Calculated properties

CsCl-type LiAg [Pm-3m] / r2SCAN+rVV10 (remark: without LO-TO splitting) / ω_max(Γ): 336 cm^-1
scandium aluminum oxide (ScAl₃O₆) [R3̄, No. 148] / SevenNet-l3i5 (machine-learned potential) (remark: without LO-TO splitting) / ω_max(Γ): 700 cm^-1